DFT results

When a C interstitial defect (Cᵢ) in diamond cubic silicon (charge -1, spin 1/2, about Cs symmetry, nucleus: Si with 4 Si at 2.36 to 2.44 Å, 5.72 Å from the atom with the most spin) is calculated with PBEsol on HSE06 geometries, the Voronoi spin population of the atom is 0.035 electrons.